We ran PBEsol on the point defect Se_N in rhombohedral HfTiN2 (R-3m) (1 in 14) and found that its density of electronic states g(E) within roughly 0.4 eV on either side of the Fermi level is 0.415 states/eV per atom.
When the neutral point defect B_i in monoclinic RuPtO4 (P21/c) (24-atom cell) is calculated with AM05, the density of electronic states g(E) within roughly 0.4 eV on either side of the Fermi level is 0.420 states/eV per atom.